Computed values

1. C6HF5O (#9), -2% [100] uniaxial strain: rVV10 mean electron effective mass 0.64 m_e
2. C13H9BrN2O2Te (#14): LDA mean electron effective mass 3.22 m_e
3. C1 F1 I3 (#62), under 4.5 GPa: rVV10 (remark: doubtful) mean electron effective mass 1.07 m_e
4. Pt2 S3 Se3 Ti1 (#146): r2SCAN+rVV10 mean electron effective mass 1.69 m_e
5. C6H6S6 (P21/c), +2.4% uniaxial strain along [010]: r2SCAN+D4 mean electron effective mass 1.65 m_e
6. Be2 Cd4 Hg1 Mg1 Te8 (#44): r²SCAN mean electron effective mass 0.13 m_e
7. Cl1 F3 Sn1 (#63), under 3 GPa: PBEsol+D3(BJ) mean electron effective mass 0.47 m_e
8. Nb1 O6 V1 Zn1 (#8), +2% axial strain along [100] at fixed cross-section: GGA-PBEsol (remark: doubtful) mean electron effective mass 2.35 m_e
9. NaSbO3 (Cmcm), +2% uniaxial strain along [010], other dimensions held: LAK mean electron effective mass 0.42 m_e
10. inverse perovskite Sr3GeO (#62), (001) biaxial strain, ε = +1.5%: GGA-PBEsol mean electron effective mass 0.14 m_e
11. Br4 I2 Sn3 (#164): LDA mean electron effective mass 0.50 m_e
12. Cd4 Pb1 S3 Se2 (#160): optB88-vdW mean electron effective mass 0.18 m_e
13. Be4 Cd1 S3 Te2 (#44), +3.38% shear, axes [001] and [100]: GGA-PBEsol mean electron effective mass 0.57 m_e
14. Na1 O9 Rb2 Ta3 (#164), cell parameters taken from K2NaTa3O9: GGA-PBEsol mean electron effective mass 0.38 m_e
15. In3VO4 (Imm2): GGA-PBEsol mean electron effective mass 0.57 m_e
16. Li2 Se2 Sr1 (#164): LDA (VWN) mean electron effective mass 0.62 m_e